1. cubic W [Im$\bar{3}$m, No. 229], W-site Fe impurity at the mixed dislocation (b = 1/2⟨111⟩, character angle 71°), 1/2⟨111⟩(110) slip system, dislocation line along ⟨111⟩, one defect every 8.2 Å along the dislocation: DFT-PBEsol (remark: the same calculation in r2SCAN missed its lab check) binding energy to the dislocation (positive if they attract) 1.30 eV
2. cubic Ge [Fd$\bar{3}$m, No. 227], 90° Shockley partial dislocation with an Cu interstitial, Burgers vector 1/6⟨112⟩, line along ⟨110⟩, glide plane (111), core structure: glide set, with the single-period reconstruction, one defect per 16.1 Å of line: dielectric-dependent r2SCAN hybrid on r2SCAN geometries (remark: the same calculation in r2SCAN missed its lab check in Si; the clean core has a lower form, which was corrected for; an electronic state is unsure) binding energy to the dislocation (positive if they attract, Fermi level at mid-gap, charge -1 at the core and +1 in the bulk) 0.78 eV